DFT results

We ran DFT (r2SCAN) on a neutral Mo vacancy (V_Mo) (site 2 of 2) in δ-MoN (space group P63mc) (32-atom cell) and found that its average outward displacement of the defect's nearest neighbors is 0.007 angstrom and its maximum displacement of a host atom from its unrelaxed position is 0.123 angstrom. When a neutral P vacancy (site 3 of 3) in In2PAs (space group Pmm2) (24-atom cell) is calculated with DFT (PBE), the average outward displacement of the defect's nearest neighbors is -0.092 angstrom and the maximum displacement of a host atom from its unrelaxed position is 0.912 angstrom. We ran DFT (PBEsol) on a neutral Mg vacancy (V_Mg) in orthorhombic Al3Mg (space group Cmmm) (32-atom cell) and found that its average outward displacement of the defect's nearest neighbors is -0.067 angstrom and its maximum displacement of a host atom from its unrelaxed position is 0.120 angstrom. When a neutral P vacancy in NbP (space group I41md) (36-atom cell) is calculated with DFT (r2SCAN), the average outward displacement of the defect's nearest neighbors is 0.018 angstrom and the maximum displacement of a host atom from its unrelaxed position is 0.054 angstrom. When neutral In on the Ag site (In_Ag) in cubic Ag4InY (space group F-43m) (24-atom cell) is calculated with DFT (LDA), the average outward displacement of the defect's nearest neighbors is 0.006 angstrom and the maximum displacement of a host atom from its unrelaxed position is 0.085 angstrom. We ran DFT (r2SCAN) on a neutral Si vacancy (V_Si) (site 8 of 9) in trigonal CSi3 (space group P3m1) (36-atom cell) and found that its average outward displacement of the defect's nearest neighbors is -0.043 angstrom and its maximum displacement of a host atom from its unrelaxed position is 2.133 angstrom. We ran rev-vdW-DF2 on neutral Mo on the Se site (Mo_Se) (next to 3 Mo) in hexagonal MoNbSe4 (space group P-6m2) (24-atom cell) and found that its average outward displacement of the defect's nearest neighbors is -0.207 angstrom and its maximum displacement of a host atom from its unrelaxed position is 0.267 angstrom. When a neutral Mn vacancy (V_Mn) in monoclinic CdMnSe2 (space group Cm) (32-atom cell) is calculated with DFT (r2SCAN), the average outward displacement of the defect's nearest neighbors is 0.045 angstrom and the maximum displacement of a host atom from its unrelaxed position is 0.238 angstrom.